First-principles data

wurtzite GaN in P63mc, Al on Ga's site next to interstitial N, charge -1 by r2SCAN (remark: such values missed their lab check, which had only other elements) → Ga 2p XPS binding energy shift from the pristine host (initial-state approximation, one atom 2.4 Å away from the defect center) -0.74 eV, Ga 2p XPS binding energy shift from the pristine host (initial-state approximation, one atom 2.6 Å away from the defect center) -0.76 eV, Ga 2p XPS binding energy shift from the pristine host (initial-state approximation, one atom 2.8 Å away from the defect center) -0.60 eV, initial-state ΔEB(Ga 2p), defective minus perfect crystal, for a single atom 3.0 Å from the defect centre (lower signed value of 2 site types there) -0.50 eV, initial-state Ga 2p core-level binding energy shift relative to the pristine crystal for an atom 3.0 Å from the defect center (higher value of 2 inequivalent site types at that distance) -0.33 eV, Ga 2p XPS binding energy shift from the pristine host (initial-state approximation, one atom 3.3 Å away from the defect center) -0.43 eV